Simulation summary

With harmonic transition-state theory on r2SCAN+rVV10//rev-vdW-DF2, we obtain for MoBr4* → MoBr3* + Br* on Si-terminated tetragonal MoSi2(112) with 16.9 preadsorbed Si atoms/nm² (cell cross-section 1.24 nm^2) (remark: the same calculation in rev-vdW-DF2 missed its lab check on clean surfaces' barriers; the layer has a lower arrangement that the search missed; the saddle has no imaginary mode on a rigid slab; the surface itself rearranges; counts from the reactant's rearranged layer; may be too fast, as any rise to the separated fragments isn't counted) a log10 of the reactive sticking coefficient at 300 °C of 0.0.

Calculations on BH3(a) → BH2(a) + H(a) on the Ir(211) surface with a preadsorbed boron density of 3.7 atoms/nm² (cell cross-section 1.09 nm^2) with harmonic transition-state theory on optB88-vdW//rev-vdW-DF2 (remark: the same calculation in rev-vdW-DF2 missed its lab check on clean surfaces' barriers; no saddle was found on the path) yield a log10 of the reactive sticking coefficient at 300 °C of 0.0.

Calculations on the reaction Al(C2H5)3* → Al(C2H5)2* + C2H5* on Al-terminated γ-TiAl(110) precovered with 3.7 N(CH3)2 per nm² (cell cross-section 1.37 nm^2) with harmonic transition-state theory on rev-vdW-DF2 (remark: this method missed its lab check on clean surfaces' barriers; the barrier may be far too high, as the path may not begin at the reactant's lowest pose; the layer rearranges into a higher form than its reference, and a lower one may exist; getting through the layer probably has a higher barrier; may be too fast, as any rise to the separated fragments isn't counted) yield a base-10 logarithm of the reaction probability per incident gas molecule at 300 °C, if not blocked by the layer of -9.1.

With harmonic transition-state theory on RPBE//rev-vdW-DF2, we obtain for the reaction Rh(EtCp)(CO)2* → Rh(cyclo[C(CHCH3)CHCHCHCH])(CO)2* + H* on Rh(111) precovered with 7.6 CO per nm² (1.57 nm² cell) (remark: any barrier to entering the layer is left out; may be too fast, as any rise to the separated fragments isn't counted) a base-10 logarithm of the reaction probability per incident gas molecule at 300 °C, if not blocked by the layer of -19.9.

Calculations on the reaction Cu(P(CH3)3)(acac)* → Cu(acac)* + P(CH3)3* on Al-terminated θ-CuAl2(001) precovered with 1.6 acac per nm² (1.83 nm² cell, acac: acetylacetonate) with harmonic transition-state theory on optB88-vdW//rev-vdW-DF2 (remark: the same calculation in rev-vdW-DF2 missed its lab check on clean surfaces' barriers; the saddle has no imaginary mode on a rigid slab; the surface itself rearranges; any barrier to entering the layer is left out; may be too fast, as any rise to the separated fragments isn't counted) yield a base-10 logarithm of the reaction probability per incident gas molecule at 300 °C, if not blocked by the layer of 0.0.

With harmonic transition-state theory on optB88-vdW//rev-vdW-DF2, we obtain for the reaction MoO2Br2* → MoO2Br* + Br* on Mo(321) precovered with 5.4 Al per nm² (1.11 nm² cell) (remark: the same calculation in rev-vdW-DF2 missed its lab check on clean surfaces' barriers; may be too fast, as any rise to the separated fragments isn't counted) a log10 of the reactive sticking coefficient at 300 °C of 0.0.

Calculations on hydrogen loss from adsorbed CH3CH2OH (CH3CH2OH* → CH3CH2O* + H*) on the Ru(0001) slab carrying 1.9 preadsorbed C5H4Me groups per nm² (cell cross-section 1.59 nm^2) with harmonic transition-state theory on rev-vdW-DF2 (remark: this method missed its lab check on clean surfaces' barriers; any barrier to entering the layer is left out) yield a base-10 logarithm of the reaction probability per incident gas molecule at 300 °C, if not blocked by the layer of -0.6.

Calculations on the reaction Si3H8* → SiH3SiHSiH3* + H* on Si-terminated MnP-type RhSi(011) (axes b < a < c) precovered with 4.4 PF3 per nm² (1.58 nm² cell) with harmonic transition-state theory on r2SCAN+rVV10//rev-vdW-DF2 (remark: the same calculation in rev-vdW-DF2 missed its lab check on clean surfaces' barriers) yield a base-10 logarithm of the reaction probability per incident gas molecule at 300 °C, if not blocked by the layer of -5.4.

Calculations on the reaction AlI3* → AlI2* + I* on Al-terminated Al3Ti(110) precovered with 6.4 I per nm² (1.4 nm² cell) with harmonic transition-state theory on optB88-vdW//rev-vdW-DF2 (remark: the same calculation in rev-vdW-DF2 missed its lab check on clean surfaces' barriers; the layer has a lower arrangement that the search missed; the surface itself rearranges; the layer rearranges into a higher form than its reference, and a lower one may exist; only an estimate, as no saddle converged; may be too fast, as any rise to the separated fragments isn't counted) yield a base-10 logarithm of the reaction probability per incident gas molecule at 300 °C, if not blocked by the layer of -18.1.

Calculations on the surface reaction Si2Cl6* → SiCl2SiCl3* + Cl* on nickel-terminated δ-Ni2Si(100) (axes b < a < c) precovered with 13.4 silicon atoms/nm² (cell cross-section 1.05 nm^2) with harmonic transition-state theory on RPBE//rev-vdW-DF2 (remark: the saddle is mainly another motion than the bond's breaking; may be too fast, as any rise to the separated fragments isn't counted) yield a log10 of the reactive sticking coefficient at 300 °C of -16.6.

Calculations on SiCl4* dissociation to SiCl3* + Cl* on the (110) face of Si-terminated Mo3Si carrying 3.7 N(CH3)2 per nm² (cell cross-section 1.35 nm^2) with harmonic transition-state theory on RPBE//rev-vdW-DF2 (remark: the search may have missed a lower arrangement of the layer; DFT didn't follow the whole path; may be too fast, as any rise to the separated fragments isn't counted) yield a base-10 logarithm of the reaction probability per incident gas molecule at 300 °C, if not blocked by the layer of -28.8.

Calculations on Si3H8* dissociation to SiH3SiHSiH3* + H* on the (111) face of Si-terminated NiSi2 carrying 5.2 CH2CHCH2 per nm² (cell cross-section 1.15 nm^2) with harmonic transition-state theory on RPBE//rev-vdW-DF2 (remark: the layer has a lower arrangement that the search missed; the surface itself rearranges; the layer rearranges into a lower form than its reference; the search may have missed a lower arrangement of the layer; the barrier may be too low, as DFT didn't follow the whole path) yield a base-10 logarithm of the reaction probability per incident gas molecule at 300 °C, if not blocked by the layer of -24.4.

Calculations on the reaction Ni(CH2CHCH2)(Cp)* → Ni(cyclo[CCHCHCHCH])(CH2CHCH2)* + H* on Ni/Si-terminated NiSi(111) precovered with 3.5 CH3 per nm² (cell cross-section 1.16 nm^2) with harmonic transition-state theory on optB88-vdW//rev-vdW-DF2 (remark: the same calculation in rev-vdW-DF2 missed its lab check on clean surfaces' barriers; the barrier may be far too high, as the path may not begin at the reactant's lowest pose; the layer rearranges into a higher form than its reference, and a lower one may exist; may be too fast, as any rise to the separated fragments isn't counted) yield a base-10 logarithm of the reaction probability per incident gas molecule at 300 °C, if not blocked by the layer of -4.5.

With harmonic transition-state theory on RPBE//rev-vdW-DF2, we obtain for the reaction Ru(C6H6)(chd)* → Ru(cyclo[CCHCHCHCHCH])(chd)* + H* on Al-terminated RuAl(100) precovered with 14.9 Al per nm² (1.61 nm² cell, chd: 1,3-cyclohexadiene) (remark: the layer is metastable; may be too fast, as any rise to the separated fragments isn't counted) a log10 of the reactive sticking coefficient at 300 °C of -18.0.

With harmonic transition-state theory on optB88-vdW//rev-vdW-DF2, we obtain for SiHCl3* scission to SiCl3* + H* on Si-terminated PtSi (011) (axis convention b < a < c) precovered by 17.7 Pt nm⁻² (cell cross-section 1.58 nm^2) (remark: the same calculation in rev-vdW-DF2 missed its lab check on clean surfaces' barriers; the saddle is mainly another motion than the bond's breaking; may be too fast, as any rise to the separated fragments isn't counted) a log10 of the reactive sticking coefficient at 300 °C of 0.0.

Calculations on the reaction SiH3Cl* → SiH2Cl* + H* on Si-terminated TaSi2(10-12) precovered with 7.9 CH3 per nm² (1.53 nm² cell) with harmonic transition-state theory on r2SCAN+rVV10//rev-vdW-DF2 (remark: the same calculation in rev-vdW-DF2 missed its lab check on clean surfaces' barriers; the layer has a lower arrangement that the search missed; the surface itself rearranges; any barrier to entering the layer is left out) yield a base-10 logarithm of the reaction probability per incident gas molecule at 300 °C, if not blocked by the layer of -0.8.

With harmonic transition-state theory on r2SCAN+rVV10//rev-vdW-DF2, we obtain for the reaction AlH2(Cp)* → AlH(Cp)* + H* on Al-terminated NiAl(100) (remark: the same calculation in rev-vdW-DF2 missed its lab check on barriers) a log10 of the reactive sticking coefficient at 300 °C of 0.0.

Calculations on dissociation of adsorbed SiH3N(CH3)2 into adsorbed N(CH3)2 and SiH3 on the Si-terminated (111) surface of C54 TiSi2 carrying 1.7 C6H6 per nm² (cell cross-section 1.82 nm^2) with harmonic transition-state theory on rev-vdW-DF2 (remark: this method missed its lab check on clean surfaces' barriers; the barrier may be too high, as the path starts above the reactants' lowest state; any barrier to entering the layer is left out; may be too fast, as any rise to the separated fragments isn't counted) yield a base-10 logarithm of the reaction probability per incident gas molecule at 300 °C, if not blocked by the layer of -0.2.

With harmonic transition-state theory on RPBE//rev-vdW-DF2, we obtain for the decomposition of surface-bound Si2H6 to surface-bound SiH3SiH2 and H on Si-terminated CoSi2(111) bearing an EtCp precoverage of 3.4 per nm² (cell cross-section 1.49 nm^2) (remark: the layer has a lower arrangement that the search missed; the barrier may be too high, as the path starts above the reactants' lowest state; a lower path may have been missed) a base-10 logarithm of the reaction probability per incident gas molecule at 300 °C, if not blocked by the layer of -31.8.

Calculations on SiH2Cl2* → SiHCl2* + H* on Br-precovered, Si-terminated tetragonal WSi2(112) (6.4 Br/nm²) (cell cross-section 1.24 nm^2) with harmonic transition-state theory on RPBE//rev-vdW-DF2 (remark: the layer has a lower arrangement that the search missed; the barrier may be too high, as the path starts above the reactants' lowest state; the surface itself rearranges; the layer rearranges into a higher form than its reference, and a lower one may exist) yield a base-10 logarithm of the reaction probability per incident gas molecule at 300 °C, if not blocked by the layer of -26.9.